First-principles data

[r²SCAN+rVV10//rev-vdW-DF2] the reaction Hf(MeCp)N* → HfN* + (MeCp)* on Hf/N-terminated HfN(100) (remark: the same calculation in rev-vdW-DF2 missed its lab check; DFT didn't follow the whole path): forward activation barrier from the adsorbed reactant = 1.12 eV
[RPBE//rev-vdW-DF2] RuCl2(CO)3 on Ru(0001) with 10.1 preadsorbed O atoms per nm², 1.59 nm² cell (remark: the same calculation in rev-vdW-DF2 missed its lab check on clean surfaces): adsorption energy E_ads (negative = bound) = -0.54 eV
[DD-PBE0 on HSE06 geometries] beta-Ga2O3, defect pair of Li replacing Ga and S replacing O, charge -1, spin 1/2, on the Ga site with 4 O at a mean 1.84 Å and the O site with 3 Ga at a mean 1.91 Å, about Cs symmetry, nucleus: Ga with 4 O at 1.79 to 1.88 Å, 3.36 Å from the atom with the most spin, mean of 2 alike (remark: this charge is never the stable one): nuclear quadrupole coupling constant (NQCC) of gallium-69 = 23.1 MHz, spin density integrated over the atom's Voronoi cell = -0.001 electrons
[HSE06 + transition-state theory with a kT/h prefactor] a Ga dangling bond (backed by three N) near the interface of SiO2 on the polar faces of GaN, 0.7 Å into the GaN from interface 1, the Ga face, (0001), of GaN against SiO2, total charge 0, reaction: Ga• + H2S → Ga-SH + H (remark: one path at one site in one model; the dangling bond's spin starts on another atom; a route with other bond changes is lower; the released atom ends up bonded, not free; not checked against measurements): log10(kf/s⁻¹) with zero-point energy correction at 125 °C = -6.9, log10(kf/s⁻¹) with zero-point energy correction at 400 °C = 1.4, log10 of the ZPE-corrected reverse rate constant in s⁻¹ at 125 °C = 2.2, log10 of the ZPE-corrected reverse rate constant in s⁻¹ at 400 °C = 6.8
[r2SCAN meta-GGA] non-crystalline In-Ga oxide of metal composition In:Ga = 1:1, O atom (bonded to 1 In and 2 Ga; 3.78 Å from the defect) at an O vacancy (charge +2; the missing O was bonded to 3 Ga; nearest metals Ga at 2.2 Å, Ga at 2.2 Å, Ga at 2.8 Å, Ga at 2.9 Å and Ga at 3.5 Å) (remark: such values missed their lab check; a learned potential made the glass): ¹⁷O quadrupolar coupling constant C_Q = 4.73 MHz, ηQ = 0.45
[optB88-vdW//rev-vdW-DF2] atomic Si adsorbed on Si-terminated tetragonal WSi2(112) precovered with 12.1 O per nm², 1.24 nm² cell (remark: the same calculation in rev-vdW-DF2 missed its lab check on clean surfaces; the surface itself rearranges; the layer rearranges into a higher form than its reference, and a lower one may exist; may include a further rebuilding of the surface): E_form using SiH4 gas and H2 gas as references = 0.54 eV, adsorption energy difference from the bare surface (positive if weaker) = 0.53 eV
[rev-vdW-DF2] the reaction MoOI2* → MoOI* + I* on Si-terminated Mo5Si3(110) (remark: this method missed its lab check; the barrier may be too low, as DFT didn't follow the whole path): forward activation barrier from the adsorbed reactant = 1.02 eV
[rev-vdW-DF2] amorphous SiO2 surface carrying 4.1 × 10¹⁴ OH/cm², band of the Si-O stretch of OH bonded to Si (mixed with the motion of the slab's own bonds; the 3rd highest in wavenumber of 3 such; one mode per cell) at the reacting site after the step O-H* + HfCl4 → O-HfCl3* + HCl, 1.5 nm² cell (remark: not checked against measurements; one small patch, and a learned potential made the glass; the product may have lower forms): out-of-plane IR intensity per cell = 4.2 km/mol
[PBE0-D3(BJ) on r²SCAN+rVV10 geometries] a-Y2O3, one triplet O2 molecule (remark: not checked against measurements; a learned potential made the glass; the search can miss sites where the gas takes an electron or reacts; for the intact gas, which may also react with the glass; may be too low, as a cell with no path isn't counted; in some cells the gas reacts beyond the saddle, or the gas is partly an ion, which semilocal DFT favours, or some of the gas's spin passes to the glass, or a lower path may be missing, or counted from a lower form of the glass, or the top is approximate, as no saddle converged, or one of the path's saddles is unconfirmed, so the barrier may be too low, or the barrier is only a lower bound for its path): migration barrier from the lowest-energy site to the highest saddle point on the most favorable path through the glass, median across 3 simulation cells = 2.20 eV
[DD-PBE0 on HSE06 geometries] GaN, defect pair of In replacing Ga and Mn replacing Ga, charge +1, spin 3/2, about C1 symmetry, nucleus: Ga with 4 N at 1.93 to 2.00 Å, 3.15 Å from the atom with the most spin: nuclear quadrupole coupling constant (NQCC) of gallium-69 = 16.2 MHz, spin density integrated over the atom's Voronoi cell = 0.006 electrons
[PBE0-D3(BJ)/SMD//B3LYP-D4] aqueous-phase oxidation of the germanium–silicon bond in GeH(SiH3)2-SiH3 (a model cluster for SiGe) using H2O2 as the oxidant along with HF, 3 further explicit waters, etchant at 1 mol/L, its parts already together, multistep oxidation (remark: this method missed its lab check; ωB97M-V's barriers for Ge and SiGe are far above those from measured etch rates): activation free energy at 25 °C (largest rise from the reactants or any earlier minimum) = 113.3 kJ/mol, log10 of the Eyring rate constant per bond (s⁻¹) at 25 °C and 1 M preassociated etchant = -7.0
[transition-state theory on ωB97M-V//r²SCAN+rVV10] otherwise H-saturated Si(001)(2×1), reaction PHC(CH3)3* → PH2* + CH2C(CH3)2(g) (β-hydride elimination; the group's β H atom goes to the P atom that bore the alkyl) at the two atoms of one dimer (Si-PHC(CH3)3 and Si-H), 2.36 nm² cell (remark: not checked against measurements; a lower path may exist; a structure isn't fully relaxed): log10 of the rate constant in s⁻¹ at 400 °C = -7.5, log10 of the rate constant in s⁻¹ at 600 °C = -2.4, log10 of the rate constant in s⁻¹ at 800 °C = 0.8, log10 of the rate constant in s⁻¹ at 1000 °C = 3.0
[r2SCAN meta-GGA] hydrogen interstitial defect in a-In-Sb-O, In/Sb = 5/1, mean over sites (remark: a learned potential made the glass; not checked against measurements): lowest barrier for a single proton hop to another O in the +1 charge state = 0.66 eV
[r²SCAN+rVV10] Pca2_1 Hf0.5Zr0.5O2 (101) slab in vacuum (8 cation layers), polar axis c, Hf and Zr in alternate planes, with 1 × (O replaced by 2 F) on each face per 37 Å² cell (remark: not checked against measurements; includes the effect of the field from its faces' net charge; the bare film is only metastable; it may have no barrier to the lower form; only metastable): total-energy change per oxygen atom of the bare film replaced by 2 F, with uptake of HF and release of H2O (exothermic if negative) = -3.333 eV
[PBEsol on HSE06 geometries] monoclinic ZrO2 in P21/c, Cl on O's site next to Ta on Zr's site, charge 0, spin 1, on the O site with 3 Zr at a mean 2.09 Å, about C1 symmetry, nucleus: Zr with 7 O at 2.05 to 2.28 Å, 3.19 Å from the atom with the most spin (remark: not checked against measurements; the sign means little, as η is near 1): e²qQ/h (⁹¹Zr) = -10.0 MHz
[rev-vdW-DF2] *CH3CH(CH3)CH3 → *CH3CH(CH2)CH3 + *H on the Al/Ru-terminated RuAl(110) facet: dTS(C-H), breaking bond = 1.58 Å, imaginary frequency of the transition state (magnitude, rigid slab) = 925 cm⁻¹, net Bader charge of the adsorbate at the transition state = -0.20 e, ZPE correction to the forward barrier = -0.15 eV
[DFT (PBEsol)] otherwise Cl-covered Ge(001)-2×1, band of the Ge-Si stretch of SiH3 bonded to Ge (one mode per cell) at the reacting site after the step SiH4(g) → SiH3* + H* (at the two atoms of one dimer (bare Ge and bare Ge)), 2.6 nm² cell (remark: the product may have lower forms): average interatomic distance in the bonds that stretch = 2.400 Å
[r²SCAN+rVV10] EtSH adsorbed on bare rutile GeO2(110), coverage 0.93 per nm², intact: deformation energy of the surface = 0.49 eV, adsorbate distortion energy = 0.14 eV, E_int between the deformed adsorbate and surface = -2.24 eV, nonlocal dispersion component of E_ads = -0.41 eV
[PBEsol ΔSCF on r²SCAN+rVV10 geometries] β-Si3N4 (0001) with surface densities of 6.0 nm⁻² for OH and 6.0 nm⁻² for NH, surface O atom (bonded to H and Si, and to Al of the adsorbate; donating an H bond to N; 0.1 Å below the adsorbate-free surface's top heavy atom) beside intact adsorbed AlMe2(OiPr), coverage 0.67 per nm² (remark: its lab check passed, but had no case like this; the surface is metastable, as it has a lower form): O 1s core ionization energy (relative to the vacuum level of the surface with no adsorbate, calibrated using one experimental peak) = 538.28 eV
[RPBE//rev-vdW-DF2] reaction Rh(cod)(Cp)* → Rh(cod)* + (Cp)* on Rh(100), cod: 1,5-cyclooctadiene (remark: the path may rise further; only an estimate, as no saddle converged): forward activation barrier from the adsorbed reactant = 0.79 eV, ETS − E(gas-phase reactant) = 0.52 eV
[r²SCAN+rVV10] a single In adatom at a close-packed step of Au(100): step-foot site energy referenced to the terrace = -0.123 eV
[rev-vdW-DF2 on r²SCAN+rVV10 geometries] hydrogenated amorphous silicon carbonitride (SiCN:H) with 21% H (modelled as Si46N32C26H28), reaction Si-N + HCl → Si-Cl + H-N of one molecule with one Si-N bond, mean over 2 typical bonds (remark: barely checked against measurements; the glass is a bond-switching model; this glass's gap and easiest reactions may be those of defects; probably about 0.2 eV too low, to judge by coupled cluster on molecules; many such bonds gave no path; the molecule may have easier ways to react; at some sites the attacked bond doesn't fully break): reaction barrier measured from the free molecule and the empty glass = 0.76 eV, energy barrier relative to the most stable pre-reaction complex at the bond = 0.51 eV
[PW6B95-D3(BJ)//ωB97X-D3(BJ)] product adduct in the gas-phase ligand-exchange reaction of Ti(CH3)Cl3 with AlI3 to give Ti(CH3)Cl2I and AlClI2, singlet (remark: not checked against measurements): enthalpy relative to the separated reactants at 298 K = -68.5 kJ/mol
[optB86b-vdW on r²SCAN geometries] cubic Ag in Fm-3m, vacancy-mediated migration of W, on Ag's site, paired with a vacancy of Ag (remark: the same calculation in r2SCAN missed its lab check on differences between solutes): Q with thermal equilibrium vacancies = 2.21 eV, Ea for diffusion at constant cv = 1.26 eV